Task: estimate the rev-vdW-DF2 result for adsorbed AlH<sub>3</sub> on Al-terminated θ-CuAl<sub>2</sub>(001).
Answer: d(Al_ads–Cu_surf), shortest 2.54 Å, shortest Al_ads–Al_surf distance 2.61 Å, d(H_ads–Al_surf), shortest 1.73 Å and d<sub>max</sub>(Al-H) within the adsorbate 1.83 Å